Calculated properties

| Formula | Symmetry | Theory | Remark | Result |
|---|---|---|---|---|
| SrPbTa2O7 | C2 | GGA-PBEsol | - | directionally averaged hole effective mass (harmonic mean) 0.754 mₑ; energy of mixing ΔE_mix (reference states: Sr2Ta2O7 and Pb2Ta2O7, both in space group C2/m) -2.932 meV per atom |
| Sc2Sb2Se3Te3 | Cm | rVV10 | - | directionally averaged hole effective mass (harmonic mean) 0.280 mₑ; Voigt–Reuss–Hill shear modulus 20.32 GPa; VRH-averaged elastic modulus E 51.33 GPa; ν (Hill average) 0.263 |
| InAu4Sb3O8 | R-3m | GGA-PBEsol | doubtful | directionally averaged hole effective mass (harmonic mean) 1.331 mₑ |
| In2SrP2 | R-3m | r2SCAN+D3(BJ)-ATM | - | directionally averaged hole effective mass (harmonic mean) 0.152 mₑ |
| K2Mg2AsBi | P4mm | HSE06 hybrid DFT | doubtful | directionally averaged hole effective mass (harmonic mean) 0.494 mₑ |
| Mg2SrF6 | P-31m | GGA-PBEsol | doubtful | directionally averaged hole effective mass (harmonic mean) 5.602 mₑ |
| CrLiRb2Br6 | P-3m1 | DFT-LDA | doubtful | directionally averaged hole effective mass (harmonic mean) 3.334 mₑ |
| CaSr3N2H2 | R-3m | GGA-PBEsol | doubtful | directionally averaged hole effective mass (harmonic mean) 3.350 mₑ |
| GaAlIn2Se3Te | Pm | rev-vdW-DF2 | - | directionally averaged hole effective mass (harmonic mean) 0.185 mₑ; Voigt–Reuss–Hill shear modulus 15.07 GPa; VRH-averaged elastic modulus E 37.55 GPa; highest phonon frequency at q = 0 for the cell used in the calculation 337.4 cm⁻¹; energy of mixing ΔE_mix (reference states: In2Ga2Se3Te and In2Al2Se3Te, both in space group Pm) -3.411 meV per atom; ν (Hill average) 0.245 |
| Zn3TeS2 | Cmc21 | r2SCAN meta-GGA | - | directionally averaged hole effective mass (harmonic mean) 0.395 mₑ; energy of mixing ΔE_mix (reference states: ZnTe and ZnS, both in space group P63mc) 33.16 meV per atom |
| HgCdZnS3 | Cc | rev-vdW-DF2 | - | directionally averaged hole effective mass (harmonic mean) 0.241 mₑ |
| Ca5MgTe6 | C2/m | r2SCAN meta-GGA | - | directionally averaged hole effective mass (harmonic mean) 0.351 mₑ |
| Al4Ag3CuO8 | R-3m | GGA-PBEsol | - | directionally averaged hole effective mass (harmonic mean) 0.906 mₑ; Voigt–Reuss–Hill shear modulus 68.84 GPa; VRH-averaged elastic modulus E 182.3 GPa; single-crystal elastic constant C11 299.1 GPa; single-crystal elastic constant C12 83.33 GPa; single-crystal elastic constant C13 79.16 GPa |
| KGeF2Cl | P2_1/m | DFT-LDA | doubtful | directionally averaged hole effective mass (harmonic mean) 0.914 mₑ |
| Hg2ZnMgSeTe3 | Pmm2 | HSEsol | - | directionally averaged hole effective mass (harmonic mean) 0.179 mₑ |
| digallium pentatelluride | C2/m | rVV10 | - | directionally averaged hole effective mass (harmonic mean) 0.259 mₑ; Voigt–Reuss–Hill shear modulus 13.14 GPa; VRH-averaged elastic modulus E 33.06 GPa; ν (Hill average) 0.258 |